Relaxed structures from a DFT study of the reaction CH3CO* → CH3* + CO* on Rh(111) precovered with 11.9 O per nm²

They can include metastable forms and reference structures, such as a clean host or a free molecule. Learned potentials proposed many of the starting structures, and made any amorphous part.

A slab (O12Rh64), relaxed in rev-vdW-DF2 with the first 32 atoms held:
76
Lattice="10.7803 0 0 -5.3901 9.336 0 0 0 25" pbc="T T F"
Rh 0 1.556 6
Rh 2.695 1.556 6
Rh 5.39 1.556 6
Rh 8.085 1.556 6
Rh -1.347 3.89 6
Rh 1.347 3.89 6
Rh 4.043 3.89 6
Rh 6.738 3.89 6
Rh -2.695 6.224 6
Rh 0 6.224 6
Rh 2.695 6.224 6
Rh 5.39 6.224 6
Rh -4.043 8.558 6
Rh -1.348 8.558 6
Rh 1.348 8.558 6
Rh 4.043 8.558 6
Rh 1.347 0.778 8.2
Rh 4.043 0.778 8.2
Rh 6.738 0.778 8.2
Rh 9.433 0.778 8.2
Rh 0 3.112 8.2
Rh 2.695 3.112 8.2
Rh 5.39 3.112 8.2
Rh 8.085 3.112 8.2
Rh -1.347 5.446 8.2
Rh 1.347 5.446 8.2
Rh 4.043 5.446 8.2
Rh 6.738 5.446 8.2
Rh -2.695 7.78 8.2
Rh 0 7.78 8.2
Rh 2.695 7.78 8.2
Rh 5.39 7.78 8.2
Rh 2.698 4.668 10.341
Rh -1.343 7.01 10.348
Rh 5.392 0 10.426
Rh 8.074 0.007 10.378
Rh 1.352 2.335 10.382
Rh 4.042 2.329 10.394
Rh 6.738 2.321 10.376
Rh 9.432 2.33 10.377
Rh 0.005 4.669 10.381
Rh 5.398 4.659 10.361
Rh 8.085 4.665 10.387
Rh -4.036 7.004 10.365
Rh 1.344 7.005 10.388
Rh 4.035 7.012 10.365
Rh -2.688 9.335 10.351
Rh 5.39 9.332 10.384
Rh 5.404 6.239 12.49
Rh 2.678 1.559 12.608
Rh 1.417 3.935 12.6
Rh 3.996 3.962 12.6
Rh 6.682 3.958 12.612
Rh -2.766 6.206 12.627
Rh -0.013 6.215 12.616
Rh 2.726 6.163 12.601
Rh -4.1 8.511 12.625
Rh 4.07 8.494 12.612
Rh 0.004 1.567 12.684
Rh 8.064 1.556 12.744
Rh -1.343 3.901 12.682
Rh 5.35 1.609 12.782
Rh 1.367 8.515 12.77
Rh -1.389 8.544 12.897
O 1.348 0.743 13.823
O 0.094 3.172 13.835
O 8.02 3.205 13.849
O -1.381 5.47 13.831
O 9.472 0.691 13.85
O 6.721 0.775 13.913
O 3.947 0.884 13.931
O 5.32 3.292 13.878
O 2.691 4.679 13.939
O 2.81 7.648 13.873
O -2.876 7.682 13.914
O 0.041 7.66 13.927
